Simulation summary

tetragonal LaNaO6Zr2 [I-42m, No. 121] was studied in rev-vdW-DF2 (remark: doubtful: it includes the strain energy of another functional's geometry), where its formation energy per atom equals -3.39 eV atom⁻¹. Within BLYP, W2S3Se [P-3m1] (P-3m1 order with 20% unlike pairs) is found to have a calculated bandgap energy of 0.65 eV. Within PBE, orthorhombic ordered Sn0.5Si0.5O2 [Cmmm, No. 65] (+1.5% biaxial strain parallel to (010)) is found to have a calculated bandgap energy of 1.78 eV. Within PET-OMat-S (machine-learned potential), trigonal ordered InP0.5As0.5 [P3m1, No. 156] (under uniaxial strain of -1.5% in the [0001] direction) is found to have a lowest zone-centre optic mode frequency (negative when imaginary) of 44.06 1/cm.